Simulation summary

| crystal | system | method | remark | result |
|---|---|---|---|---|
| GeH₄ adsorbed on amorphous HfO₂ with 6.7 F per nm² | intact molecule, surface coverage 0.84 nm^-2 | r2SCAN+rVV10 | not checked against measurements; one small patch, and a learned potential made the glass; the surface is metastable, as it has a lower form | adsorption energy (negative if bound) -0.49 eV |
| acetic acid adsorbed on bare Si(111), with adatoms and rest atoms (2×2) | intact molecule, surface coverage 0.65 nm^-2 | RPBE-D3//r2SCAN+rVV10 | the same calculation in r2SCAN+rVV10 missed its lab check; at best metastable, as a reacted form is lower in r2SCAN+rVV10; a bond of the surface opens | adsorption energy (negative if bound) -0.62 eV |
| SiH₃(NiPr₂) on bare tetragonal rutile TiO₂(110) | intact molecule, surface coverage 0.87 nm^-2 | rev-vdW-DF2//r2SCAN+rVV10 | not checked against measurements; depends on the slab's thickness; at best metastable, as a reacted form is lower in r2SCAN+rVV10 | adsorption energy (negative if bound) -0.88 eV |
| atomic I adsorbed on Ni/Si-terminated NiSi(111) precovered with 1.9 acac per nm² | 1.54 nm² cell, acac: acetylacetonate | rev-vdW-DF2 | this method missed its lab check on clean surfaces | adsorption energy (negative if bound) -2.79 eV |
| MoOCl₄ adsorbed on Mo(110) already carrying 5.3 CO adsorbates per square nanometre | surface cell area 1.12 nm² | rev-vdW-DF2 | this method missed its lab check on clean surfaces; a pose with a barely broken bond is lower; an adsorbed state may be short-lived; it may split as it lands | adsorption energy (negative if bound) -5.10 eV; change in adsorption energy from the clean surface (positive if weaker) 0.97 eV |
| CH₄ on the monoclinic ZrO₂(1̄11) facet, hydroxylated with 2.3 terminal and 2.3 bridging OH per nm² and carrying 2.3 H₂O per nm² | intact molecule, surface coverage 0.75 nm^-2 | HSE06-D3//r2SCAN+rVV10 | not checked against measurements | adsorption energy (negative if bound) -0.26 eV |
| SiHCl3 adsorbed on Si-terminated TaSi2(10-12) precovered with 15.7 F per nm² | 1.53 nm² cell | r2SCAN+rVV10//rev-vdW-DF2 | the same calculation in rev-vdW-DF2 missed its lab check on clean surfaces; the surface itself rearranges; the layer rearranges into a lower form than its reference; the layer has a lower arrangement that the search missed; the search may have missed a lower arrangement of the layer; may include a further rebuilding of the surface | adsorption energy (negative if bound) -0.42 eV |
| HBr on clean amorphous Al₂O₃ | intact molecule, surface coverage 0.90 nm^-2 | r2SCAN+rVV10 | not checked against measurements; one small patch, and a learned potential made the glass; at best metastable, as a reacted form is lower in r2SCAN+rVV10 | adsorption energy (negative if bound) -0.59 eV |
| Si₂H₆ on Si-terminated tetragonal WSi₂(112) with 9.6 preadsorbed Si atoms/nm² | surface cell area 1.24 nm² | r2SCAN+rVV10//rev-vdW-DF2 | the same calculation in rev-vdW-DF2 missed its lab check on clean surfaces; the surface itself rearranges | adsorption energy (negative if bound) -0.73 eV; change in adsorption energy from the clean surface (positive if weaker) -0.34 eV |
| HI/Ru(0001) with 1.3 preadsorbed C6H5C2H5 per nm² | 1.59 nm² cell, PhEt: ethylbenzene | optB88-vdW//rev-vdW-DF2 | the same calculation in rev-vdW-DF2 missed its lab check on clean surfaces | adsorption energy (negative if bound) -0.76 eV |
| trisilylamine adsorbed on GaN(0001), with OH on three in four of the top Ga atoms and H2O on the rest | intact molecule, surface coverage 0.95 nm^-2 | ωB97M-V//r2SCAN+rVV10 | not checked against measurements; the slab has an unscreened polarization field; the surface is metastable, as it has a lower form | adsorption energy (negative if bound) -0.54 eV |
| TaCl₅ on 1 ML H-capped 4H-SiC(0001) (one H atop each top Si) | intact molecule, surface coverage 1.02 nm^-2 | rev-vdW-DF2//r2SCAN+rVV10 | not checked against measurements | adsorption energy (negative if bound) -0.32 eV |
| HCl(ads) on (Al,Co)-terminated CoAl(110) with Cl preadsorbed at 7.7 nm⁻² | surface cell area 0.91 nm² | rev-vdW-DF2 | this method missed its lab check on clean surfaces | adsorption energy (negative if bound) -0.21 eV; change in adsorption energy from the clean surface (positive if weaker) 0.05 eV |
| TiCpCl3 adsorbed on Si-terminated C54-TiSi2(111) precovered with 8.8 Si per nm² | surface cell area 1.36 nm² | RPBE//rev-vdW-DF2 | the same calculation in rev-vdW-DF2 missed its lab check on clean surfaces | adsorption energy (negative if bound) 0.28 eV; change in adsorption energy from the clean surface (positive if weaker) -0.08 eV |
| CH₃CH₂OH adsorbed on Rh(111) already carrying 3.0 CH₂CHCH₂ adsorbates per square nanometre | surface cell area 1.01 nm² | optB88-vdW//rev-vdW-DF2 | the same calculation in rev-vdW-DF2 missed its lab check on clean surfaces | adsorption energy (negative if bound) -0.70 eV |
| Ru(CO)₄ on Ru/Si-terminated RuSi(110) (CsCl type) with 4.1 I/nm² precoverage | surface cell area 0.97 nm² | optB88-vdW//rev-vdW-DF2 | the same calculation in rev-vdW-DF2 missed its lab check on clean surfaces | adsorption energy (negative if bound) -2.35 eV |
| SiHCl3 adsorbed on Si-terminated NbSi2(10-12) precovered with 6.5 Br per nm² | 1.53 nm² cell | optB88-vdW//rev-vdW-DF2 | the same calculation in rev-vdW-DF2 missed its lab check on clean surfaces; the surface itself rearranges | adsorption energy (negative if bound) -0.46 eV |
| MoO2I adsorbed on Mo/Si-terminated tetragonal MoSi2(110) | - | r2SCAN+rVV10//rev-vdW-DF2 | the same calculation in rev-vdW-DF2 missed its lab check | adsorption energy (negative if bound) -5.00 eV; formation energy (against Mo(s), HI(g), H2O(g) and H2(g)) -3.10 eV |
| MoO₂Cl₂ on C(111):H (diamond, one H per topmost C) | intact molecule, surface coverage 1.14 nm^-2 | RPBE-D3//r2SCAN+rVV10 | not checked against measurements; the gap nearly closes, so it's sensitive to the cell and method | adsorption energy (negative if bound) -0.43 eV |
| AlCl₃ adsorbed on an Al/Ni-terminated NiAl(110) slab already carrying 2.4 dmap per nm² | 1.64 nm² cell, dmap: 1-dimethylamino-2-propoxide | rev-vdW-DF2 | this method missed its lab check on clean surfaces; the layer has a lower arrangement that the search missed | adsorption energy (negative if bound) -2.10 eV |
| Si₂Cl₆ adsorbed on monolayer WS₂ (freestanding) | intact molecule, surface coverage 0.72 nm^-2 | rev-vdW-DF2//r2SCAN+rVV10 | not checked against measurements | adsorption energy (negative if bound) -0.46 eV |
| ruthenocene on clean Co(0001) | intact molecule, surface coverage 1.19 nm^-2 | r2SCAN+rVV10 | this method missed its lab check; partly dissociated, with a bond stretched by over 18%; at best metastable, as a reacted form is lower in r2SCAN+rVV10 | adsorption energy (negative if bound) -1.17 eV |
| Ru(acac)3 adsorbed on Al-terminated RuAl(100) precovered with 11.2 H per nm² | 1.61 nm² cell, acac: acetylacetonate | r2SCAN+rVV10//rev-vdW-DF2 | the same calculation in rev-vdW-DF2 missed its lab check on clean surfaces | adsorption energy (negative if bound) -5.01 eV; change in adsorption energy from the clean surface (positive if weaker) -1.59 eV |
| CH₃ adsorbed on Si-terminated CoSi₂(111) precovered with 0.7 iPr-dad per nm² | 1.49 nm² cell, iPr-dad: 1,4-diisopropyl-1,4-diazabutadiene | optB88-vdW//rev-vdW-DF2 | the same calculation in rev-vdW-DF2 missed its lab check on clean surfaces | adsorption energy (negative if bound) -2.34 eV |
| acetic acid adsorbed on Ge(111), with one Cl on each top Ge atom | intact molecule, surface coverage 0.80 nm^-2 | r2SCAN+rVV10 | not checked against measurements | adsorption energy (negative if bound) -0.25 eV |
| Ir(C2H4)2(acac) adsorbed on Ir(111) precovered with 23.0 B per nm² | 1.61 nm² cell, acac: acetylacetonate | optB88-vdW//rev-vdW-DF2 | the same calculation in rev-vdW-DF2 missed its lab check on clean surfaces; the layer has a lower arrangement that the search missed; the search may have missed a lower arrangement of the layer | adsorption energy (negative if bound) -2.75 eV |
| OH adsorbed on AlN(101̄0) whose surface Al and N atoms each bind a single F and a single H, respectively | intact molecule, surface coverage 1.08 nm^-2 | rev-vdW-DF2//r2SCAN+rVV10 | not checked against measurements; a bond of the surface opens | adsorption energy (negative if bound) -0.88 eV |
| PH3 adsorbed on bare InAs(110) | coverage 0.64 per nm², intact | ωB97M-V//r2SCAN+rVV10 | the same calculation in r2SCAN+rVV10 missed its lab check | adsorption energy (negative if bound) -0.70 eV |
| Mo(CO)6 adsorbed on bare Al(111) | coverage 0.91 per nm², intact | vdW-DF2 | the same calculation in r2SCAN+rVV10 missed its lab check; at best metastable, as a reacted form is lower in r2SCAN+rVV10 | adsorption energy (negative if bound) -0.37 eV |
| Al(CH3CH(CH2)CH3)2I adsorbed on Al/Cu-terminated η2-CuAl(001) (axes b < c < a) | - | r2SCAN+rVV10//rev-vdW-DF2 | the same calculation in rev-vdW-DF2 missed its lab check | adsorption energy (negative if bound) -2.15 eV; formation energy (against Al(s), CH4(g), HI(g) and H2(g)) 2.55 eV |
| Mo(N(CH₃)₂)4 surface species on the Si-terminated (110) face of Mo₅Si₃ | - | r2SCAN+rVV10//rev-vdW-DF2 | the same calculation in rev-vdW-DF2 missed its lab check; some starts fell apart, so it may be short-lived | adsorption energy (negative if bound) -2.72 eV; formation energy (against Mo(s), CH4(g), NH3(g) and H2(g)) 7.51 eV |
| adsorbed CH₃ on the Al-terminated (001) surface of θ-CuAl₂ with a 1-dimethylamino-2-propoxide (dmap) precoverage of 3.3 per nm² | 1.83 nm² cell, dmap: 1-dimethylamino-2-propoxide | rev-vdW-DF2 | this method missed its lab check on clean surfaces | adsorption energy (negative if bound) -2.24 eV |